Calculated properties

Compound; Symmetry; Case; Theory; Remark; Result; observed
Si2GeC; P6_3mc; N-on-C substitution (NC), site fraction 1/8; PBE; -; energy of substitution 0.10 eV; -
Bi2Se3; -; Cl substituting for Se (6-fold site) in a sheet, under +1% of biaxial strain in its plane, 8.33% Cl; PBEsol; -; WF 4.65 eV; -
Ga2AlAs3 (gallium aluminum arsenide); Imm2; -; PBEsol; -; volume 23.0 Å^3/atom; -
In4AlP3Sb2; Cm; neutral vacancy on the P sublattice (VP) (site 2 of 3), supercell size: 30 atoms, reference: pure elements; r2SCAN; -; defect formation enthalpy ΔH_f 2.99 eV; -
K6Si2O7; P21/c; neutral K vacancy (site 2 of 3), 30-atom cell, from the pure elements; PBE; -; defect formation enthalpy ΔH_f 2.95 eV; -
strontium titanium trioxide (SrTiO3); Amm2; neutral vacancy on the Ti sublattice (VTi), supercell of 30 atoms; PBE; -; "calculated largest eigenvalue gap in the neighborhood of the Fermi level 2.262 eV; calculated energy separation between the highest filled and lowest empty states 0.000 eV"; undoped SrTiO3 (cubic perovskite, Pm-3m): band gap = 3.2 eV
HfReSi (hafnium rhenium silicide); P-62m; -; PBEsol; -; calculated band gap E_g 0.00 eV; -
MgZnGeSiO6; R3; -; MS2; -; calculated band gap E_g 3.60 eV; -
2H-carborundum; P6_3mc; As-on-C substitution (AsC), site fraction 1/24; SCAN; doubtful; "total magnetization of the cell 0.271 μB; largest local magnetic moment (spin contribution) 0.004 μB"; -
ordered Hf0.5Ti0.5O2; Pc; -; RPBE; -; volume 11.3 Å^3/atom; -
3R-molybdenum(IV) selenide; -; two-dimensional structure, 2-layer-thick film; r²SCAN+rVV10; -; harmonic average of the effective mass of holes over crystal directions 1.418 m_0; -
cadmium dichloride (CdCl2); R-3m; two-dimensional structure, 4-layer-thick film; r²SCAN+D3(BJ); -; energy of cleavage 0.21 J/m²; -
TiHfCN; R3m; (11-20) facet, 4.7 Å thick layer; r²SCAN+SOC; -; density of electronic states g(E) within roughly 0.2 eV on either side of the Fermi level 0.318 states/eV per atom; -
Si; C2/m; (001) surface, 4.7 Å film, hydrogen-capped; vdW-DF-C09; -; conduction band minimum below the vacuum level 3.46 eV; -
HfTi7Si8; Pm; -; PBEsol; -; ΔE_f -0.85 eV per atom; -
Ag9Ga2Sn intermetallic; P-3m1; -; LDA; doubtful: it includes the strain energy of another functional's geometry; mixing enthalpy with respect to Pm-3m Ag3Ga and Pm-3m Ag3Sn 6.708 meV/atom; -